Q: What does rev-vdW-DF2 give for the band of the C-H stretch of CH bonded to two C, Ir and Pt (mixed with the symmetric C-H stretch of CH3 bonded to Pt; one mode per cell) at the reacting site after the step Pt(MeCp)Me3 → C9H15Pt* + H* (Pt(MeCp)Me3 dissociates at a C-H bond of the ring's methyl) on Ir(111) surface with a (2×2) overlayer of O in fcc hollows at 0.25 ML coverage (cell area 1.0 nm²) (remark: such values missed their lab check in r2SCAN+rVV10; the product may have lower forms)?
A: The harmonic wavenumber is 2929 cm-1.

Task: estimate the PBEsol result for the band of the bend of OH bonded to two Hf (the 2nd highest in wavenumber of 4 such; one mode per cell) at the reacting site before the step O-H* + O-MoO2Cl* → (O)2MoO2* + HCl (earlier: MoO2Cl2 binds at O-H and loses Cl as HCl) on hydroxylated (-111) face of monoclinic-phase HfO2 with singly coordinated OH at 2.3 nm⁻² and bridging OH at 2.3 nm⁻² (cell area 1.3 nm²) (remark: such values missed their lab check in r2SCAN+rVV10; other bonds also changed, which the equation doesn't show).
Answer: harmonic wavenumber 887 cm-1

Task: estimate the rev-vdW-DF2 result for the band of the antisymmetric Hf-N stretch of N bonded to two C and Hf (mixed with the rock of CH3 bonded to N; symmetric N-C stretch of CH3 bonded to N; one mode per cell) at the reacting site after the step La-O-H* + Hf(NMe2)4 → La-O-Hf(NMe2)3* + HNMe2 (earlier: LaCp3 binds at O-H and loses Cp as CpH, then H2O replaces the grafted group's Cp with OH, releasing CpH (twice)) on α-cristobalite SiO2(101) slab bearing 4.9 single silanols (≡Si-OH) per square nanometer of surface (cell area 1.6 nm²) (remark: such values missed their lab check in r2SCAN+rVV10; other bonds also changed, which the equation doesn't show; the product may have lower forms).
Answer: harmonic wavenumber 527 cm-1

Q: What does PBEsol give for the band of the antisymmetric C-H stretch of CH3 bonded to N (the highest in wavenumber of 3 such; one mode per cell) at the reacting site after the step Hf(NMe2)4 → Hf(NMe2)3* + NMe2* on bare AlN(10-10) (0.9 nm² cell) (remark: the product may have lower forms)?
A: The harmonic wavenumber is 2995 cm-1.

Task: estimate the rev-vdW-DF2 result for the band of the bend of CH bonded to two C, Pt and Ru (mixed with the C-C stretch of CH bonded to two C, Pt and Ru; C-C stretch of CH2 bonded to C and Ru; the 4th highest in wavenumber of 8 such; one mode per cell) at the reacting site after the step Pt(MeCp)Me3 → C9H15Pt* + H* (Pt(MeCp)Me3 dissociates at a C-H bond of the ring's methyl) on clean Ru(0001) (cell area 1.0 nm²) (remark: such values missed their lab check in r2SCAN+rVV10; the product may have lower forms).
Answer: harmonic wavenumber 1147 cm-1

Task: estimate the PBEsol result for the band of the Ge-H stretch of GeH bonded to three Si (one mode per cell) at the reacting site before the step O-H* + SiMe3(NMe2) → O-SiMe3* + HNMe2 on Si0.5Ge0.5(100), with OH on each dimer's Si and H on its Ge, on alternate sides of the row (1.2 nm² cell) (remark: one random arrangement of the alloy).
Answer: harmonic wavenumber 1985 cm-1

Task: estimate the PBEsol result for the band of the bend of NH bonded to Hf and Si (one mode per cell) at the reacting site after the step N-Hf(NH2)(NEtMe)2* + NH3 → N-Hf(NH2)2(NEtMe)* + HNEtMe (earlier: Hf(NEtMe)4 binds at N-H and loses NEtMe as HNEtMe, then NH3 replaces the grafted group's NEtMe with NH2, releasing HNEtMe) on β-Si3N4(0001) with 6.0 NH2 and 6.0 NH per nm² (1.5 nm² cell) (remark: such values missed their lab check in r2SCAN+rVV10; the product may have lower forms).
Answer: harmonic wavenumber 953 cm-1

Q: What does rev-vdW-DF2 give for the band of the bend of OH bonded to two Zn (mixed with the bend of OH bonded to Ga and In; the lower in wavenumber of 2 such; one mode per cell) at the reacting site before the step O-H* + O-SiH2(NEt2)* → (O)2SiH2* + HNEt2 (earlier: SiH2(NEt2)2 binds at O-H and loses NEt2 as HNEt2) on InGaZnO4 (amorphous, surface OH: 6.9 nm⁻²) (cell area 1.2 nm²) (remark: such values missed their lab check in r2SCAN+rVV10; one small patch, and a learned potential made the glass)?
A: The harmonic wavenumber is 719 cm-1.

Q: What does HSE06 at r²SCAN's lattice give for an oxygen substitutional on phosphorus paired with a silicon substitutional on indium in zinc-blende indium(III) phosphide (space group F-43m) (charge +2, Cs symmetry, local vibrational mode: the 3rd highest of 7 found about its light atoms) (remark: the defect has a further local mode, which wasn't calculated)?
A: The harmonic wavenumber (64-site cell, one k-point) is 407 cm-1.

Task: estimate the r²SCAN+rVV10 result for the band of the umbrella of CH3 bonded to C (mixed with the antisymmetric deformation of CH3 bonded to C; one mode per cell) at the reacting site before the step Et* + H* → C2H6 (earlier: C2H6 dissociates at a bond to H) on clean Rh(111) (cell area 1.0 nm²) (remark: such values missed their lab check in r2SCAN+rVV10).
Answer: harmonic wavenumber 1399 cm-1

Task: estimate the r2SCAN result for a nitrogen substitutional on phosphorus paired with hydrogen at an interstitial site in cubic gallium(III) phosphide (charge 0, C3v symmetry, local vibrational mode: the 2nd highest of 4, a bend or wag of H across its bond to N, 2-fold degenerate).
Answer: harmonic wavenumber 962 cm-1, harmonic wavenumber (64-site cell, one k-point) 957 cm-1, harmonic wavenumber (D in place of the defect's H) 703 cm-1 and harmonic wavenumber (¹⁵N in place of ¹⁴N at the defect's N) 960 cm-1

Q: What does r2SCAN give for O on As's site next to O on As's site in zinc-blende AlAs (space group F-43m) (charge +2, C2v symmetry, local vibrational mode: the 4th highest of 10 found about its light atoms, shared by the defect's O and O) (remark: further local modes may be missing)?
A: The harmonic wavenumber is 439 cm-1 and the harmonic wavenumber (¹⁸O in place of ¹⁶O at both of the defect's O) is 422 cm-1.

Task: estimate the r2SCAN result for a magnesium substitutional on gallium paired with beryllium at an interstitial site in wurtzite gallium(III) nitride (space group P6_3mc) (charge +1, Cs symmetry, local vibrational mode: the 3rd highest of 8, mostly of atoms other than the defect's Be, in a phonon gap) (remark: its lab check passed, but had no case like this).
Answer: harmonic wavenumber 510 cm-1

Q: What does rev-vdW-DF2 give for the band of the skeletal bend at CH bonded to two C and two Mo (mixed with the skeletal bend at CH bonded to two C and Mo; the lower in wavenumber of 2 such; one mode per cell) at the reacting site after the step C5H5* → C5H4* + H* (earlier: Cp is adsorbed alone) on clean Mo(110) (cell area 1.1 nm²) (remark: such values missed their lab check in r2SCAN+rVV10; the product may have lower forms)?
A: The harmonic wavenumber is 564 cm-1.

Task: estimate the PBEsol at r²SCAN's lattice result for B on Ga's site next to a vacancy of As in zinc-blende GaAs (space group F-43m) (charge +3, C3v symmetry, local vibrational mode: the highest of 2, 2-fold degenerate).
Answer: harmonic wavenumber (64-site cell, one k-point) 612 cm-1

Q: What does RPBE at r²SCAN's lattice give for a carbon substitutional on aluminum paired with a lanthanum substitutional on aluminum in corundum (aluminium oxide) (charge 0, C1 symmetry, local vibrational mode: the 3rd highest of 3, mainly a stretch of O-C) (remark: its lab check passed, but had no case like this)?
A: The harmonic wavenumber is 925 cm-1.

Task: estimate the PBEsol result for the band of the Sn-O stretch of O bonded to Hf and two Sn (mixed with the skeletal bend at Hf bonded to three Cl and three O; skeletal bend at Sn bonded to six O; one mode per cell) at the reacting site after the step HfCl4 → HfCl3* + Cl* on bare SnO2(110) in the rutile structure (cell area 1.3 nm²) (remark: such values missed their lab check in r2SCAN+rVV10; the product may have lower forms; less sure, as it couples to atoms that were held).
Answer: harmonic wavenumber 458 cm-1

Task: estimate the r2SCAN result for F on S's site next to O on S's site in 2H-MoS2 (space group P63/mmc) (2H polytype, at the measured lattice, charge -1, Cs symmetry, local vibrational mode: the 4th highest of 4, in a phonon gap) (remark: its lab check passed, but had no case like this).
Answer: harmonic wavenumber 247 cm-1

Q: What does PBEsol at r²SCAN's lattice give for a carbon substitutional on oxygen paired with a silicon substitutional on gallium in monoclinic gallia (charge -1, at a 4-fold site of O and a 4-fold site of Ga, Cs symmetry, local vibrational mode: the 2nd highest of 2) (remark: its lab check passed, but had no case like this; may lie within the host's longitudinal optical band)?
A: The harmonic wavenumber is 790 cm-1.

Task: estimate the PBEsol result for the band of the antisymmetric C-H stretch of CH3 bonded to Si (6 modes per cell) at the reacting site after the step O-H* + SiMe3(NMe2) → O-SiMe3* + HNMe2 on La2O3(0001) (hexagonal, hydroxylated, 10.0 OH/nm²) (cell area 1.2 nm²) (remark: such values missed their lab check in r2SCAN+rVV10; one of several forms of this termination; the product may have lower forms).
Answer: harmonic wavenumber (intensity-weighted mean) 3018 cm-1

Q: What does r²SCAN+rVV10 give for a gain peak (mostly the scissor of PH2 bonded to Si) in the infrared difference spectrum (after less before, reacting groups only, field normal to the surface, 20 cm-1 line width) of the step PH3(g) → PH2* + H* (at the two atoms of one dimer (bare Si and bare Si)) on clean Si0.25Ge0.75(001)-2×1 (2.5 nm² cell) (remark: the product may have lower forms)?
A: The harmonic wavenumber is 1072 cm-1.

Task: estimate the r2SCAN result for C on Si's site next to interstitial H in 3C-SiC (space group F-43m) (3C polytype, charge 0, C3v symmetry, local vibrational mode: the 2nd highest of 5, a bend or wag of H across its bond to C, 2-fold degenerate) (remark: may lie within the host's longitudinal optical band).
Answer: harmonic wavenumber 1003 cm-1 and harmonic wavenumber (¹³C in place of ¹²C at the defect's C) 1002 cm-1

Task: estimate the RPBE result for substitutional antimony paired with oxygen at an interstitial site in diamond-cubic germanium (at the measured lattice, charge +1, C1 symmetry, local vibrational mode: the highest of 2, an asymmetric Ge-O-Ge stretch).
Answer: harmonic wavenumber (64-site cell, one k-point) 762 cm-1

Q: What does rev-vdW-DF2 give for the band of the C-O stretch of CO bonded to Mo (the higher in wavenumber of 2 such; one mode per cell) at the reacting site after the step Mo(CO)6 → Mo(CO)5* + CO* on clean Cu(111) (cell area 0.9 nm²) (remark: such values missed their lab check in r2SCAN+rVV10; the product may have lower forms)?
A: The harmonic wavenumber is 2049 cm-1.

Task: estimate the rev-vdW-DF2 result for the band of the wag of H bonded to Ge and Si (mixed with the torsion of GeH2 bonded to Ge; one mode per cell) at the reacting site after the step Ge2H6(g) → Ge2H5* + H* (at neighbouring atoms of two dimers in one row (bare Si and bare Ge)) on bare Si(001)-2×1 (cell area 2.4 nm²) (remark: the product may have lower forms).
Answer: harmonic wavenumber 736 cm-1